DFT results

Within r2SCAN+rVV10, polar o-HfO2 co-doped on the cation sublattice with Y (6.25%) and Nb (6.25%) (coherent with the (001) plane of the polar phase at +2% biaxial strain, in its own most stable orientation, one SQS supercell (Hf28Y2Nb2O64)) is found to have an average Bader charge of Y of 2.25 e, an average Bader charge of Hf of 2.73 e, an average Bader charge of Nb of 2.88 e and an average Bader charge of O of -1.36 e.

polar orthorhombic (Pca21) ZrO2 with Y on 12.5% of the cation sites and compensating vacancies on 3.12% of the O sites ((001) film, in-plane biaxial strain 0%, a single quasi-random Zr28Y4O62 configuration) was studied in r2SCAN+rVV10 (remark: a more distorted form of the stress-free polar phase is lower), where its average Bader charge of Y equals 2.26 e, its average Bader charge of Zr equals 2.68 e and its average Bader charge of O equals -1.36 e.